Calculations on triclinic CuRu₂V₃O₁₂ (P1̄, No. 2) with r2SCAN+U yield a ρ of 4.31 g/cc, an E_hull (compound itself excluded from the hull) of 73 meV per atom and a density of states at the Fermi level of 0.15 per eV per atom.

With r2SCAN+D4, we obtain for monoclinic Sb₂AsS₂ (C2/m, No. 12) a ρ of 5.15 g/cc and an E_hull (compound itself excluded from the hull) of -8 meV per atom. Experimentally, Sb2AsS2 (C2/m) has a density of 5.21 g/cm³ (pääkkönenite, calculated from X-ray cell).